First-principles data

| Crystal | Symmetry | System | Theory | Remark | Magnetic moment [μB per atom] | measured |
|---|---|---|---|---|---|---|
| Ir1 Mn1 Ni1 V1 | Pmmm | +2% [100] uniaxial strain | r2SCAN | doubtful | 0.61 | - |
| Er1 Lu1 O8 V2 | I-4 | - | r2SCAN | - | 0.25 | - |
| Ga1 Mn2 V1 | I4/mmm | - | LDA | doubtful | 0.49 | Ga1 Mn2 V1 (L2_1, Fm-3m): saturation moment per atom 0.415 μB |
| Ni1 O1 | Fm-3m | - | LDA (VWN) | not the ground state | 0.00 | - |
| Fe2 Gd1 Mn2 Si4 Y1 | C222 | - | PBEsol+SOC | - | 1.24 | - |
| Ba2 In1 O6 Ru1 | Fm-3m | biaxially strained by +1.5% in the (111) plane, cell otherwise fixed | B1WC | not the ground state | 0.30 | - |
| Cr1 Na1 S4 Ti1 | Cm | at 5 GPa | LAK | - | 0.43 | - |
| Ir3 Mn1 | P2/m | - | optB88-vdW | - | 0.00 | - |
| F1 Mn1 Se1 | P3m1 | under +1.5% shear between [11-20] and [1-100] | rVV10 | - | 1.33 | - |
| CoMn | Pm-3m | - | r2SCAN | - | 2.02 | - |
| Co1 Cu3 | Pm-3m | - | PBEsol | - | 0.31 | - |
| Mo1 Se4 V1 | P-6m2 | - | LDA+SOC | - | 0.11 | - |